formula; symmetry; method; bulk modulus [GPa]
TiTa2NbO8; Cmmm; MACE-MPA-0 (machine-learned potential); 234